Computed values

We ran DFT-PBEsol on InGa3B2N6 in P3m1 and found that its volume is 10.1 Å³/atom.
When GaBNP in P3m1, No. 156 (at p = 2 GPa) is calculated with rev-vdW-DF2, the volume is 12.8 Å³/atom.
When MgInAlO₄ (magnesium indium aluminum oxide) in Imma, No. 74 is calculated with DFT-r2SCAN, the lattice constant a is 5.917 Å, the lattice constant b is 6.127 Å, the lattice constant c is 8.596 Å, the density is 4.904 g/cm³, the mean distance to the nearest neighbour is 1.973 Å and the shortest distance from Al to its first shell of neighbours is 1.912 Å.
We ran PBE+D3(BJ) on InGaS₂ (indium gallium sulfide) in P6₃mc, No. 186 and found that its volume is 23.8 Å³/atom.